{"compound": "C₁₁H₁₁Br₂NO₅", "space_group": "P1̄, #2", "method": "r²SCAN+rVV10", "theoretical band gap [eV]": 2.13}
{"compound": "Sr3MgPdO6", "space_group": "R-3c", "method": "GW (G0W0 from r²SCAN)", "theoretical band gap [eV]": 4.44}
{"compound": "ordered Ta₀.₅Nb₀.₅W₂", "space_group": "P3̄m1, #164", "method": "r2SCAN", "theoretical band gap [eV]": 0.00}
{"compound": "Ag₃IF₂", "space_group": "C2/m, #12", "method": "HSE06", "theoretical band gap [eV]": 2.04}
{"compound": "Ag2SiSe3", "space_group": "Cc", "method": "HSE06", "theoretical band gap [eV]": 1.99}
{"compound": "Cs₂Ba₂NpO₆", "space_group": "C2/m, #12", "method": "HSE06", "theoretical band gap [eV]": 4.19}
{"compound": "KNa2ZrF8", "space_group": "P2/m", "method": "r2SCAN", "theoretical band gap [eV]": 2.41}
{"compound": "NaScTe₄", "space_group": "P4/nbm, #125", "method": "HSE06", "theoretical band gap [eV]": 0.33}